HSE06 run on SnV4S8 in F-43m, (110) surface, ending in S (out of VS) over half a plane of S, V (out of VS), SnV2S4, VS, 2 S, VS and SnV2S4, from the bulk band edges finished: ionization energy = 6.04 eV
r2SCAN+U run on (10-11) Tl2Nb6VCl18 surface in R-3, Cl termination above V, from the bulk band edges finished: ionization energy = 5.20 eV
HSE06 run on silver tetrachloroaurate (AgAuCl4) in C2/c, (1 1 2) face, Cl termination above Cl, from the bulk band edges finished: ionization energy = 7.72 eV
HSE06 run on (1 1 0) BiIn2S4 surface in P4/nnc, a half layer of Bi termination above S, from the bulk band edges finished: ionization energy = 5.75 eV
HSE06 run on calcium strontium orthosilicate (SrCaSiO4) in P21/m, (1 0 -1) face, Ca termination above O, from the bulk band edges finished: ionization energy = 5.15 eV
HSE06 run on (1 3 0) Ba2MgAs2 surface in Cmc21, Ba termination above Mg, from the bulk band edges finished: ionization energy = 3.21 eV
r2SCAN+rVV10 run on Ga2SeS in P-3m1, (0001) surface, ending in Se over Ga, from the bulk band edges finished: ionization energy = 5.46 eV
HSE06 run on (1 0 1) reidite-type hafnium orthosilicate surface, HfO termination above O, from the bulk band edges finished: ionization energy = 7.38 eV
HSE06 run on (1 0 0) BaZrN2 surface in P4/nmm, BaZrN2 termination above BaZrN2, from the bulk band edges finished: ionization energy = 3.25 eV
r2SCAN run on praseodymium metaphosphate (PrP3O9) in C2221, (0 0 1) face, a half layer of O termination above O and PO3, from the bulk band edges (remark: 4f levels left out) finished: ionization energy = 7.84 eV
HSE06 run on (0 0 1) BiCuPdS3 surface in P212121, Cu termination above 2 S, from the bulk band edges finished: ionization energy = 5.72 eV
HSE06 run on sodium hydrogen difluoride (NaHF2) in Pnnm, (0 0 1) face, NaHF2 termination above NaHF2, from the bulk band edges finished: ionization energy = 9.80 eV
HSE06 run on (5 1 0) ordered GeTe0.2Se0.8 surface in C2/m, Ge5TeSe4 termination above Ge5TeSe4, from the bulk band edges finished: ionization energy = 4.39 eV
HSE06 run on dysprosium hexacyanocobaltate (DyCo(CN)6) in P63/mmc, (10-10) face, 2 N termination above Dy, from the bulk band edges (remark: 4f levels left out) finished: ionization energy = 8.83 eV
r2SCAN+rVV10 run on (0 2 1) CsTmCdTe3 surface in Cmcm, a half layer of Tm termination above Te, from the bulk band edges (remark: 4f levels left out) finished: ionization energy = 4.08 eV
HSE06 run on (01-12) NaLi3BaB6O12 surface in R-3, O termination above B, from the bulk band edges finished: ionization energy = 6.80 eV
r2SCAN run on (1 0 0) Zn3BeO4 surface in Pmn21, ZnBeO2 termination above O, from the bulk band edges finished: ionization energy = 6.69 eV
HSE06 run on (0 0 1) C8H7NdO9 surface in P-1, O (out of HO) termination above O, a half layer of C, H, H (out of HO) and HO, from the bulk band edges (remark: 4f levels left out) finished: ionization energy = 9.94 eV
HSE06 run on (1 1 0) CuCo4GaS8 surface in F-43m, CuCo2GaS4 termination above 2 S, from the bulk band edges finished: ionization energy = 5.77 eV
HSE06 run on (10-10) Ca2VO3 surface in P-3m1, CaO termination above VO, from the bulk band edges finished: ionization energy = 4.02 eV
r2SCAN run on (1 0 0) Y3Ga5O12 garnet surface, a half layer of YGa termination above 2 O, from the bulk band edges finished: ionization energy = 6.82 eV
r2SCAN run on (0 1 0) BaSi7N10 surface in Pc, N termination above Ba, 2 Si and 2 N, from the bulk band edges finished: ionization energy = 4.93 eV
r2SCAN run on (0 0 1) KTb2CuS4 surface in Cmcm, S termination above Tb, from the bulk band edges (remark: 4f levels left out) finished: ionization energy = 5.15 eV
HSE06 run on (0 0 1) SrLaAgTe3 surface in Cmcm, a half layer of SrAgTe termination above Te, from the bulk band edges finished: ionization energy = 5.29 eV